r2SCAN run on CaSn2O5 (space group P-1, triclinic), 119Sn Mössbauer spectrum finished: average Mössbauer isomer shift (IS) referenced to CaSnO3 or SnO2 = 0.19 mm/s
r2SCAN run on Ag5Al3 (space group P-1, triclinic) finished: optical absorption per unit volume of a small spherical particle in water between 400 and 700 nm = 13 μm²/μm³, optical absorption per unit volume of a small spherical particle in water between 700 and 1350 nm = 3.5 μm²/μm³